Computed values

We ran DFT-r2SCAN on Sr2ZrSiO6 (Fm-3m) and found that its density is 5.54 g/cc, its energy relative to competing phases is 76 meV/atom and its atomization energy per atom is 6.46 eV per atom.
When AcRhGe<sub>3</sub> (I4mm, no. 107) is calculated with DFT-r2SCAN, the calculated bandgap is 0.00 eV.
When Mg<sub>2</sub>SeBr<sub>2</sub> (R-3m, no. 166) is calculated with HSE06+D3, the calculated direct band gap is 4.46 eV, the density is 4.15 g/cc and the energy relative to competing phases is 7 meV/atom.
We ran DFT-r2SCAN on FeV<sub>2</sub>S<sub>4</sub> (C2/m, no. 12) and found that its V/N is 16.6 A^3/atom.